Relaxed structures from a DFT study of C on Si's site next to Si on C's site in SiC (P63mc); 4H polytype, on the Si site with 4 C at 1.88 to 1.89 Å and the C site with 4 Si at 1.88 to 1.90 Å

They can include metastable forms, forms that only their symmetry keeps from distorting, and reference structures, such as a clean host or a free molecule. Many lattices were held, and may come from another functional. Learned potentials proposed many of the starting structures, and made any amorphous part.

A supercell with the defect (80 C and 80 Si atoms), relaxed in r2SCAN:
160
Lattice="-6.1558 10.6622 0 7.6948 -2.6655 -10.0772 -12.3116 -5.3311 0" pbc="T T T"
Si 0.049 -5.339 -10.068
Si 1.559 -2.662 -10.064
Si 4.598 -2.657 -10.068
Si 0.019 -0.02 -10.075
Si 3.084 0.008 -10.075
Si -7.745 2.66 -10.074
Si 1.583 2.662 -10.071
Si -0.051 5.321 -10.067
Si 3.054 5.326 -10.076
Si -4.785 2.593 -9.995
Si -1.372 2.592 -9.995
C -3.076 5.565 -9.987
C -3.077 5.392 -8.333
C -6.154 -5.327 -8.196
C -3.073 -5.331 -8.195
C -7.692 -2.664 -8.192
C -4.614 -2.66 -8.196
C -1.536 -2.661 -8.193
C 1.538 -2.652 -8.18
C 4.615 -2.652 -8.186
C -9.241 -0.001 -8.186
C -6.168 -0.001 -8.191
C -3.076 0.004 -8.195
C 0.005 0 -8.182
C 3.078 0.008 -8.187
C -10.781 2.665 -8.191
C -7.709 2.659 -8.185
C 1.551 2.663 -8.178
C -6.155 5.334 -8.19
C -0.001 5.332 -8.187
C -4.656 2.642 -8.126
C -1.501 2.643 -8.126
Si -4.617 -6.219 -7.568
Si -6.155 -3.55 -7.569
Si -3.073 -3.551 -7.57
Si 0 -3.548 -7.557
Si -7.7 -0.892 -7.555
Si -4.62 -0.877 -7.572
Si -1.538 -0.886 -7.556
Si 1.541 -0.883 -7.55
Si 4.614 -0.882 -7.564
Si -9.246 1.776 -7.554
Si -7.691 4.437 -7.567
Si 1.536 4.44 -7.554
Si -4.606 4.457 -7.598
Si -1.55 4.457 -7.597
Si -3.08 7.123 -7.567
Si -0.007 7.112 -7.559
Si -6.184 1.764 -7.521
Si -3.079 1.772 -7.549
Si 0.025 1.767 -7.518
Si 3.088 1.78 -7.548
C -7.707 -6.222 -5.678
C -9.225 -3.55 -5.65
C -6.156 -3.551 -5.679
C -3.077 -3.552 -5.68
C -10.776 -0.889 -5.659
C -7.697 -0.889 -5.656
C -4.619 -0.868 -5.688
C -1.542 -0.886 -5.657
C 1.536 -0.886 -5.657
C -12.316 1.781 -5.665
C -9.24 1.777 -5.659
C -3.077 1.775 -5.656
C -10.773 4.443 -5.676
C -7.683 4.435 -5.681
C -4.602 4.453 -5.691
C -1.554 4.453 -5.689
C -6.164 7.113 -5.66
C -3.084 7.108 -5.67
C -6.17 1.77 -5.637
C 0.014 1.774 -5.635
Si -6.17 -5.337 -5.072
Si -4.616 -2.641 -5.092
Si -9.218 5.324 -5.073
Si -6.149 5.331 -5.053
Si -10.764 -2.663 -5.024
Si -7.683 -2.664 -5.026
Si -1.549 -2.663 -5.031
Si -9.236 0 -5.035
Si -6.157 -0.004 -5.026
Si -3.081 -0.001 -5.033
Si -0.001 -0.002 -5.027
Si 3.076 0.001 -5.036
Si -10.776 2.669 -5.04
Si -7.7 2.665 -5.032
Si -4.617 2.67 -5.048
Si -1.538 2.671 -5.047
Si -3.079 5.336 -5.045
Si -0.007 5.333 -5.049
Si -4.622 7.998 -5.039
Si -1.545 7.998 -5.045
C -4.616 -2.628 -3.237
C -12.313 0 -3.157
C -13.859 2.666 -3.155
C -4.615 2.671 -3.157
C -1.536 2.669 -3.154
C -12.336 5.318 -3.199
C -9.21 5.317 -3.2
C -6.15 5.328 -3.161
C -3.077 5.332 -3.156
C -9.24 -5.333 -3.15
C -10.762 -2.664 -3.139
C -7.674 -2.664 -3.124
C -9.231 -0.001 -3.148
C -6.151 -0.008 -3.133
C -3.084 -0.005 -3.137
C -0.006 -0.004 -3.143
C -10.775 2.668 -3.148
C -7.695 2.664 -3.145
C -7.715 7.997 -3.128
C -4.628 7.996 -3.149
Si -10.772 6.239 -2.72
Si -7.7 -4.45 -2.514
Si -10.779 -4.445 -2.516
Si -12.306 -1.776 -2.521
Si -9.218 -1.777 -2.511
Si -6.113 -1.787 -2.491
Si -3.118 -1.785 -2.494
Si -13.851 0.888 -2.524
Si -10.771 0.888 -2.522
Si -7.689 0.885 -2.516
Si -4.617 0.896 -2.514
Si -1.544 0.888 -2.52
Si -15.4 3.553 -2.52
Si -12.318 3.558 -2.528
Si -9.231 3.557 -2.524
Si -6.153 3.555 -2.522
Si -3.075 3.556 -2.523
Si -7.688 6.211 -2.52
Si -4.614 6.218 -2.522
Si -6.171 8.882 -2.513
C -10.805 -4.446 -0.623
C -12.299 -1.778 -0.627
C -9.194 -1.777 -0.62
C -13.846 0.88 -0.629
C -10.765 0.889 -0.627
C -7.679 0.872 -0.623
C -4.617 0.907 -0.619
C -1.555 0.884 -0.627
C -15.414 3.549 -0.625
C -12.334 3.529 -0.628
C -9.213 3.528 -0.627
C -6.147 3.554 -0.624
C -3.071 3.556 -0.627
C -13.929 6.21 -0.618
C -7.619 6.21 -0.621
C -4.593 6.218 -0.626
C -6.199 8.883 -0.62
C -6.005 -1.797 -0.543
Si -10.773 6.489 -0.53
C -9.381 8.867 -0.545
Si -10.757 -2.668 -0.004
Si -15.378 -0.002 -0.003
Si -12.304 0 -0.006
Si -9.223 0 -0.001
Si -0.024 -0.002 0
Si -13.874 2.649 -0.004
Si -10.772 2.67 -0.003
Si -1.535 2.664 -0.006
